{"compound": "Pd2As", "space_group": "No. 15", "method": "DFT-PBEsol", "magnetic moment [μB/atom]": 0.00}
{"compound": "LaGeB", "space_group": "No. 109", "method": "DFT-PBEsol", "magnetic moment [μB/atom]": 0.00}
{"compound": "filled skutterudite Os4CaSb12", "method": "DFT-r2SCAN", "magnetic moment [μB/atom]": 0.00}
{"compound": "Y2CoCH2", "space_group": "No. 71", "method": "DFT-r2SCAN", "magnetic moment [μB/atom]": 0.00}
{"compound": "Tl2RbBO3", "space_group": "No. 198", "method": "r²SCAN+rVV10", "magnetic moment [μB/atom]": 0.00}
{"compound": "Al4Li3", "space_group": "No. 115", "method": "DFT-r2SCAN", "magnetic moment [μB/atom]": 0.00}
{"compound": "vacancy-ordered double perovskite PdRb2Br6", "space_group": "No. 225", "method": "r²SCAN+rVV10", "magnetic moment [μB/atom]": 0.00}
{"compound": "Sn2Cs3Br9", "space_group": "No. 62", "method": "r²SCAN+rVV10", "magnetic moment [μB/atom]": 0.00}
{"compound": "AlCaLiH6", "space_group": "No. 149", "method": "DFT-r2SCAN", "magnetic moment [μB/atom]": 0.00}
{"compound": "Re3Nb4Ge", "space_group": "No. 229", "method": "DFT-r2SCAN", "magnetic moment [μB/atom]": 0.00}
{"compound": "Be12Nb", "space_group": "No. 139", "method": "DFT-r2SCAN", "magnetic moment [μB/atom]": 0.00}
{"compound": "Cs2GeO3", "space_group": "No. 64", "method": "r²SCAN+rVV10", "magnetic moment [μB/atom]": 0.00}